Computed values

1. trigonal La2Au in P-3m1, #164, at the lattice parameters of La2Ir: GGA-PBEsol (remark: doubtful) mean magnitude of the group velocity on the Fermi surface 2.515 10⁵ m/s, in-plane Drude plasma frequency 3.620 eV, directionally averaged resistivity–mean free path product 13.85 10⁻¹⁶ Ω m²
2. tetragonal InZn2 in I4/mmm, #139: HSEsol (remark: doubtful) mean magnitude of the group velocity on the Fermi surface 16.45 10⁵ m/s
3. orthorhombic RuRh3 in Pmmm, #47: r²SCAN (remark: doubtful) mean magnitude of the group velocity on the Fermi surface 4.585 10⁵ m/s
4. tetragonal Sc2RuPd in P4/mmm, #123: AM05 mean magnitude of the group velocity on the Fermi surface 4.948 10⁵ m/s
5. tetragonal ZrGa2In in P4/mmm, #123: GGA-PBEsol (remark: doubtful) mean magnitude of the group velocity on the Fermi surface 6.376 10⁵ m/s
6. tetragonal CaLa2Zn in P4/mmm, #123, -1.6% (100) biaxial strain: r²SCAN+SOC (remark: doubtful) mean magnitude of the group velocity on the Fermi surface 2.530 10⁵ m/s
7. cubic Ta2WRu in Fm-3m, #225: rSCAN mean magnitude of the group velocity on the Fermi surface 4.709 10⁵ m/s
8. ScIn2Al in P4/mmm, on the lattice of YIn2Al: HSE (remark: doubtful) mean magnitude of the group velocity on the Fermi surface 4.866 10⁵ m/s
9. AgSn2 in Fm-3m, -1.6% biaxial strain in the (111) plane: r²SCAN+SOC (remark: doubtful) mean magnitude of the group velocity on the Fermi surface 10.77 10⁵ m/s, E(ε) − E(0) -3.384 meV/atom
10. orthorhombic InAu2Sb in Pmmm, #47: r²SCAN mean magnitude of the group velocity on the Fermi surface 10.63 10⁵ m/s
11. orthorhombic WPt in Pmma, #51: LAK mean magnitude of the group velocity on the Fermi surface 4.444 10⁵ m/s
12. hexagonal BaAgSn in P-6m2, #187: GGA-PBEsol mean magnitude of the group velocity on the Fermi surface 5.332 10⁵ m/s, Hill-averaged shear modulus G_H 19.49 GPa, modulus of elasticity (Hill average) 49.72 GPa, C11 91.23 GPa, C12 33.65 GPa, C13 31.64 GPa